Computed values

## Hf(OH)2 → Hf(OH) + OH (gas phase)
PBE0-D3(BJ)//ωB97X-D3(BJ) results
remark: not checked against measurements
BDE at 0 K: 5.46 eV

## H2O2 on the clean rutile TiO2(110) surface, 0.87 intact molecules per nm²
ωB97M-V//r2SCAN+rVV10 results
remark: depends on the slab's thickness
binding energy to the surface (negative if bound): -1.17 eV

## the Σ9 (7 7 10)/(-1 -1 14)[1-10] asymmetric tilt grain boundary in bcc W
PBEsol + Landauer transport results
remark: the same calculation in r2SCAN missed its lab check
specific resistance (resistance × area): 1.58 fΩ m²
mean electron reflectance with the (7 7 10) grain as the incident side: 59.1 %
mean electron reflectance with the (-1 -1 14) grain as the incident side: 60.7 %
Landauer conductance per unit cross-sectional area: 0.3788 ×10¹⁵ S/m²

## GaN with 4.17% cation-site Gd doping in the layered-hexagonal (h-BN-type) phase, layers held planar, no applied stress, one SQS realization with cell contents Ga46Gd2N48
HSE06 on r2SCAN+rVV10 geometries results
remark: not checked against measurements
relative energy (wurtzite phase = 0): 459.6 meV per formula unit

## Cu2O (space group Pn-3m), Zn on Cu's site
r2SCAN meta-GGA results
number of unpaired electrons in the +1 charge state: 0.0
number of unpaired electrons in the 0 charge state: 1
Zn local moment for q = 0 (PAW sphere): 0.10 Bohr magnetons

## substrate-free 1L-GaTe with one adsorbed Au atom
r2SCAN+rVV10 results
remark: the same atoms are lower as another defect; such values missed their lab check
transition level ε(+/0) measured from the VBM: 0.61 eV
transition level ε(+/0) measured down from the CBM: 1.24 eV
(+1/0) charge transition level relative to the vacuum level: -4.93 eV
transition level ε(0/-) measured from the VBM: 1.68 eV
transition level ε(0/-) measured down from the CBM: 0.17 eV
(0/-1) charge transition level relative to the vacuum level: -3.86 eV

## gaseous IrHF3⁺, singlet, cation of: trifluorohydridoiridium
ωB97X-D3(BJ) results
distance between Ir and H: 1.521 Å
center-to-ligand Ir-F separation: 1.782 Å
bond angle ∠(F–Ir–F): 120 °
angle F-Ir-H: 93 °

## monoclinic (P21/c) Hf0.5Zr0.5O2 with Gd on 6.25% of the cation sites, Ga on 6.25% of the cation sites and compensating vacancies on 3.12% of the O sites, stress-free, one quasi-random Hf14Zr14Gd2Ga2O62 cell
HSE06 on r2SCAN+rVV10 geometries results
remark: not checked against measurements; 4f levels left out
calculated band gap Eg (counting any defect levels): 5.5 eV

## amorphous SiO2 with 4.1 OH/nm², reaction [C4H12NSi]* + Ru(cymene)(chd) → [C4H12NSi]Ru(cymene)* + chd (Ru(cymene)(chd) = (1,3-cyclohexadiene)(p-cymene)ruthenium) at a full inhibitor layer of bis(dimethylamino)dimethylsilane (bound by SiMe2(NMe2)2 + H* → SiC4H12N* + C2H7N; 2.1 per nm²), less one molecule per cell,, in-plane cell area 1.45 nm²
r2SCAN+rVV10 results
remark: not checked against measurements; from a constrained structure, not a true saddle; one patch of a glass that a learned potential made; the reference layer relaxed to a lower form; the slab has a lower form; the true top may be higher
TS energy relative to separated reactants: 1.75 eV
activation barrier from the adsorbed state: 2.70 eV

## amorphous 1:3:2 indium-gallium-zinc oxide, Zn atom (neighbours O at 1.90, 2.09, 2.11 and 2.43 Å; H at 1.67 Å; nearest metal In at 2.94 Å; 1.67 Å from the defect) at an O vacancy holding one H (charge -1; as H on metal; the missing O was bonded to 1 In and 2 Ga; nearest metals Ga at 1.5 Å, Ga at 1.7 Å, In at 2.7 Å, Zn at 3.1 Å and In at 3.5 Å)
HSE06 ΔSCF on r2SCAN geometries results
remark: not checked against measurements; a learned potential made the glass; metals trap two of the electrons, and in HSE06 such forms are almost never as stable as charge +1; without the cell's charged background, about 0.2 eV higher per unit of positive charge
EB(Zn 2p) − ⟨EB(Zn 2p, defect-free film)⟩: 0.10 eV

## Cu(111) + 1.5 I/nm² (adsorbed on the bare surface), reaction HI(g) → I(surface) + 1/2 H2(g), 0.66 nm² slab cell
RPBE//r2SCAN+rVV10 results
remark: r2SCAN+rVV10 missed its lab check
mean differential reaction energy over the range from zero to this coverage: -1.14 eV

## the gas-phase dissociative electron attachment e⁻ + Rh(acac)(C4H6) → Rh(C4H6) + acac⁻, acac: acetylacetonato, ligand: butadiene
r2SCAN-D4//ωB97X-D3(BJ) results
remark: not checked against measurements
thermochemical onset at 0 K: 1.85 eV

## amorphous InGaZnO4, O atom (bonded to 4 In; 3.64 Å from the defect) at an O vacancy (charge +2; the missing O was bonded to 1 In, 1 Ga and 1 Zn; nearest metals In at 2.1 Å, Ga at 2.3 Å, Zn at 2.4 Å, In at 3.0 Å and In at 3.4 Å)
r2SCAN meta-GGA results
remark: not checked against measurements; a learned potential made the glass; without the cell's charged background, about 0.2 eV higher per unit of positive charge; with the core hole its sign may differ
O 1s XPS binding energy shift (initial-state approximation) referenced to the mean of all O sites in the defect-free film: 0.52 eV
initial-state O 1s core-level shift (CLS) from the same atom's binding energy in the pristine structure: 0.10 eV

## Cu_3/Si0.5Ge0.5(100)-(2×1) with each surface dimer atom capped by one H, lowest-lying isomer found, unreacted with the support
rev-vdW-DF2 results
remark: the same calculation in r2SCAN+rVV10 missed its lab check; an atom lies within the surface; includes the cost of raising sunken adatoms to the surface; rests on an intact structure that is metastable against reacting with the surface; the flat form isn't level
island binding energy per atom with respect to well-separated adatoms (> 0 if bound): 0.50 eV
energy cost of splitting off one atom as an isolated adatom: 0.63 eV

## α-Al2O3 (space group R-3c), C on Al's site next to interstitial H, charge 0, C3 symmetry
r2SCAN meta-GGA results
d(C–H) at the defect: 1.040 Å
total spin magnetic moment: 0 Bohr magnetons

## Si2ON2 (space group Cmc21), Ti on Si's site
r2SCAN with HSE06 band edges results
remark: such peaks were too low in GaN; this method missed its lab check on levels
PL peak position for radiative hole capture by the -1 charge state: 3.73 eV

## La4C2Br5 (space group Immm), r2SCAN structure, axes a < b < c
r2SCAN + Boltzmann transport with a constant mean free path results
remark: not checked against measurements; without dispersion, so weakly bound layers or chains may lie too far apart
transverse ordinary magnetoresistance Δρ/ρ0 (three-axis mean, B × mean free path = 100 T·nm): 0.83 %
transverse ordinary magnetoresistance Δρ/ρ0 (three-axis mean, B × mean free path = 1000 T·nm): 52 %
longitudinal orbital magnetoresistance Δρ/ρ at Bℓ = 100 T nm, averaged over three axes: 0.35 %
longitudinal orbital magnetoresistance Δρ/ρ at Bℓ = 1000 T nm, averaged over three axes: 8.9 %

## free-standing 2H-MoSe2 monolayer with As at the Se site
HSE06 hybrid DFT results
remark: such sites, shapes and spins missed their lab check
nearest-neighbor As–Mo distance in charge state +1: 2.56 Å
atomic charge of As by Bader partitioning, total charge +1: -0.24 e
μ_spin, net, at charge 0: 1 Bohr magnetons
nearest-neighbor As–Mo distance in charge state 0: 2.53 Å
atomic charge of As by Bader partitioning, total charge 0: -0.29 e
μ_spin, net, at charge -1: 0.0 Bohr magnetons

## rock-salt magnesia, O-site C (C_O), defect charge -2, carrier-phonon scattering not included
PBEsol (partly with r2SCAN force constants) + T-matrix and Boltzmann transport results
remark: the same calculation in r2SCAN missed its lab check on dopants that give free carriers; the defect's scattering is probably a little low
κ_lat(300 K) at a defect concentration of 1×10¹⁷ cm⁻³: 54.2 W/m-K
lattice thermal conductivity at 300 K for a defect concentration of 1 × 10¹⁸ cm⁻³: 54.1 W/m-K
κph (T = 300 K, n_def = 1 × 10¹⁹ cm⁻³): 53.0 W/m-K
300 K lattice thermal conductivity at a defect density of 1E20 cm-3: 45.4 W/m-K
phonon thermal conductivity at 300 K and a defect density of 1 × 10²¹ cm⁻³: 28.5 W/m-K

## SiC (space group P63mc), double Shockley stacking fault (5,1) on (0001), 6H polytype, Zhdanov numbers counted towards the Si face
HSE06 on r2SCAN geometries results
remark: not checked against measurements
planar fault energy: 19.4 mJ/m²

## gas-phase ion-pair formation e⁻ + AlMe(SiH3) → AlMe⁺ + SiH3⁻ + e⁻
CCSD(T)//ωB97X-D3(BJ) results
remark: not checked against measurements
thermochemical onset at 0 K: 7.88 eV

## RuO4 adsorbate on a clean InP(110) substrate, coverage 0.68 per nm², reacted: split into RuO3 (on In and P) and O (on In and P), 1 Ru-O bond opened
ωB97M-V//r2SCAN+rVV10 results
remark: the same calculation in r2SCAN+rVV10 missed its lab check; other products may be lower
adsorption energy of the reacted state relative to the gas-phase molecule (negative if exothermic): -6.82 eV

## gaseous As(SiH3)3, name: tris(silyl)arsine
ωB97X-D3(BJ) results
Hirshfeld atomic charge of As: -0.10 e
Hirshfeld charge on each silyl ligand: 0.03 e

## aminated m-HfO2(001) with 3.8 bridging NH2 and 3.8 bridging OH per nm², etch step HBr(g) → Br (on 1 Hf) + H (on 1 O) (HBr splitting its H-Br bond, starting over Hf and O), 1.06 nm² slab cell
r2SCAN+rVV10 results
remark: the surface is metastable, as it has a lower form
difference in zero-point vibrational energy between the product and the separated reactants: 0.16 eV